1. monoclinic RbCdAuS2 [P2/c, no. 13]: HSE06 hybrid DFT calculated least direct gap 3.44 eV, calculated band gap with spin-orbit coupling 2.90 eV, calculated least direct gap with spin-orbit coupling 3.31 eV; vs observed: RbCdAuS2 (orthorhombic): band gap 2.81 eV
2. hexagonal ScNiPb [P-62m, no. 189]: r2SCAN meta-GGA states at the Fermi level 0.29 per eV per atom
3. tetragonal CaIn8 [I4/mmm, no. 139]: r2SCAN meta-GGA mean Bader basin volume (Ca) 15.4 Å³, mean Bader basin volume (In) 27.7 Å³
4. orthorhombic Sr6SbSe4 [Cmcm, no. 63], 121Sb Mössbauer spectrum: r²SCAN+rVV10 isomer shift against InSb (Sb) 1.33 mm/s, quadrupole coupling (Sb) 6.21 mm/s, field gradient Vzz (Sb) -14.2 ×10²¹ V/m², field gradient's asymmetry (Sb) 0.81